DFT results

At the optB88-vdW//rev-vdW-DF2 level, wurtzite copper hydride (remark: not checked against measurements) shows a harmonic formation enthalpy at 298 K relative to solid Cu and gaseous H2 at 1 bar of 0.155 eV/atom. According to rev-vdW-DF2, TaBr4 adsorbed on Al-terminated Al3Ta(110) has a shortest bond from adsorbate Ta to surface Ta of 2.70 Å, a nearest-neighbour Ta_ads–Al_surf distance of 2.99 Å, a nearest-neighbour Br_ads–Al_surf distance of 2.56 Å and a r_max(Ta–Br), adsorbate-internal bonds of 2.66 Å.